DFT results

Crystal	Space group	System	Functional	Remark	Result
SrPbTi2O6	I4mm	Ag substituting for Pb, 1 in 4	PET-OMat-S (machine-learned potential)	-	substitution energy 2.68 eV
Zn2Mg3O5	Immm, No. 71	(010)-oriented surface, thickness t = 8.6 Å	PBEsol+D3(BJ)+U	doubtful: it includes the strain energy of another functional's geometry	surface energy γ 1.50 J m⁻²
Ga2Al6P7Sb	Cm, No. 8	-	HSE06@PBE	-	calculated band-gap energy 1.25 eV
cubic SrF2	-	substitutional barium impurity at the strontium site (BaSr), 1 of 8 replaced	PBEsol	-	lattice parameter along the a axis 5.810 Å; average distance from the dopant site to its 8 nearest neighbors 2.608 Å; relative change in mean atomic volume 2.882 %
SiGe	Pmma, No. 51	(001)-oriented surface, 11.1-Å-thick slab passivated with hydrogen	PBEsol	-	calculated direct band gap 1.017 eV
AlScLu2O6	R3, No. 146	-	PBEsol	-	average volume per atom 11.7 Å³ per atom
Ga5As4Sb	Cm, No. 8	neutral antisite antimony on the arsenic sublattice (SbAs) (site 2 of 4), supercell size: 30 atoms, reference: pure elements	PBE+D3(BJ)	-	ΔEf 0.51 eV
PtNiGe2	P21/m	-	PBE+rVV10L	-	calculated band-gap energy 0.00 eV
Al2NiCo	P4/mmm, No. 123	substitutional zinc impurity at the cobalt site (ZnCo), 1 of 8 replaced	PET-OMat-S (machine-learned potential)	-	substitution energy 1.43 eV
CdI2-type HfS2	-	sheet, 2-layer stack	optB88-vdW	-	E_vac − E_VBM 6.56 eV
Nb2CN	R-3m	-	PBE	doubtful: it includes the strain energy of another functional's geometry	formation energy from the elements -0.94 eV atom⁻¹
4H-SiC	P63mc, No. 186	neutral carbon self-interstitial (C(i)), 32-site supercell, μ_C at the C-rich limit	PET-OMat-S (machine-learned potential)	-	ΔEf 5.99 eV